{"compound": "LaPtAuSn₂", "space_group": "No. 11", "system": "(010) facet", "method": "r²SCAN", "E_surf [J m⁻²]": 0.99}
{"compound": "ZnBeGe₂N₄", "space_group": "No. 82", "system": "(110) facet", "method": "r²SCAN", "E_surf [J m⁻²]": 2.07}
{"compound": "Cu₃P", "space_group": "No. 194", "system": "(10-11) facet", "method": "r²SCAN+rVV10", "E_surf [J m⁻²]": 1.07}
{"compound": "chalcopyrite AgAlSe₂", "system": "(101) facet", "method": "r²SCAN", "E_surf [J m⁻²]": 0.41}
{"compound": "La₃GeC", "space_group": "No. 62", "system": "(011) facet", "method": "r²SCAN", "E_surf [J m⁻²]": 0.79}
{"compound": "ZrMoO₅", "space_group": "No. 15", "system": "(100) facet", "method": "r²SCAN", "E_surf [J m⁻²]": 0.49}
{"compound": "Ni₃CoTe₈", "space_group": "No. 12", "system": "(20-1) facet, no spin", "method": "r²SCAN", "E_surf [J m⁻²]": 0.12}
{"compound": "Lu₃C₂", "space_group": "No. 12", "system": "(30-1) facet", "method": "r²SCAN", "E_surf [J m⁻²]": 1.17}
{"compound": "GaAl3N4", "space_group": "Pmn21", "system": "(100) surface", "method": "r²SCAN+rVV10", "E_surf [J m⁻²]": 2.59}
{"compound": "La₄Si₄O₁₃", "space_group": "No. 4", "system": "(10-4) facet", "method": "r²SCAN", "E_surf [J m⁻²]": 1.03}
{"compound": "TaV₂C₂", "space_group": "No. 166", "system": "(01-18) facet", "method": "r²SCAN", "E_surf [J m⁻²]": 2.32}
{"compound": "Pt3AuSi", "space_group": "P4/nmm", "system": "(001) surface", "method": "r²SCAN", "E_surf [J m⁻²]": 1.35}